Formula  System  Method  Remark  (+2/+1) charge transition level above the VBM of amorphous ZrO2 [eV]
O vacancy decorated with 2 H atoms near the amorphous ZrO2/amorphous Al2O3 interface  0.1 Å into the a-Al2O3 from interface 1  TASK  one site in one model; a metastable level in HSE06; the glass itself may hold the carrier; the same calculation in HSE06 missed its lab check  3.99